Calculated properties

YInGaN3 (P21), (100) surface, 10.6 Å thick film; PET-OMat-S+D3(BJ) (machine-learned potential); surface energy 1.74 J/m²
ordered GaP0.375As0.25Sb0.375 (P3m1), P_i[0], 48-atom simulation cell; GAM; calculated gap between filled and empty levels 0.000 eV
Zr3RhCu2Al3 (P-62m); r2SCAN; lattice constant a 6.565 Å; lattice constant c 4.046 Å
TiNi3Si4 (Pmc21), neutral Ni vacancy (8-fold site), 32-atom cell; r2SCAN; mean outward shift of the defect site's first shell of neighbours -0.064 Å; largest shift of a host atom 0.098 Å
Mg3Ru3Ga2B (P-62m), B_Ru[0], 27-atom simulation cell; PBEsol; density of states within about 0.4 eV of the Fermi level 0.367 states/eV per atom
Ti3Ta2NbRu6 (I4mm), Ru_Ti[0] (site 3 of 3), 24-atom simulation cell; optPBE-vdW; density of states within about 0.4 eV of the Fermi level 0.693 states/eV per atom
ordered In0.25Al0.75P0.75Sb0.25 (R3m); HSE06; calculated smallest direct gap 1.330 eV
GaAl2BAs4 (Pmm2), B_Ga[0], 64-atom host supercell, chemical potentials taken from the elemental phases; r2SCAN; formation energy 1.73 eV